DFT results

| compound | system | theory | remark | result |
|---|---|---|---|---|
| adsorbed SiH4 on Ru(0001) with preadsorbed Cl at 6.9 atoms/nm² | periodic surface cell of 1.02 square nanometres | rev-vdW-DF2 | it may split as it lands | shortest Si–Ru bond length between adsorbate and surface 2.41 Å; shortest H–Ru bond length between adsorbate and surface 1.68 Å; maximum Si-H bond length within the adsorbate 1.81 Å |
| SiClF on CsCl-type RuSi(110) terminated by both Ru and Si | - | rev-vdW-DF2 | - | shortest Si–Ru bond length between adsorbate and surface 2.42 Å; nearest-neighbor distance from adsorbate Si to surface Si 2.91 Å; F-Si bond length of the adsorbed species 1.62 Å; Si-Cl bond length of the adsorbed species 2.08 Å |